Calculations on the (11-20) facet of Ga2NAs in No. 156 (5.4 Å film) with GGA-PBE yield a valence band maximum below the vacuum level of 5.06 eV.
Calculations on the (110) facet of ordered Mg0.8Zn0.2O in No. 139 (8.5 Å film) with GGA-PBEsol yield a valence band maximum below the vacuum level of 4.85 eV.
Calculations on the (100) facet of ordered ZnS0.4Se0.4Te0.2 in No. 44 (4.0 Å film) with r²SCAN yield a theoretical band-gap energy of 2.29 eV.
Calculations on Pb2SnCGe2 in No. 5 with PBEsol+D3 yield a density of electronic states g(E) within roughly 0.4 eV on either side of the Fermi level of 0.243 states/eV per atom.